Simulation summary

Calculations on PbZnCd2SSe3 (Pm) with MS2 (remark: doubtful: it includes the strain energy of another functional's geometry) yield an excess enthalpy over a mechanical mixture of Pmm2 PbCd3SSe3 and Pmm2 PbZn3SSe3 of -5.376 meV/atom.